Computed values

According to LDA, RbNaCdO2 (C2/m) has a conduction-band effective mass of 0.27 m_e.
At the PBEsol level, Al4P3As (Amm2) shows a conduction-band effective mass of 0.30 m_e.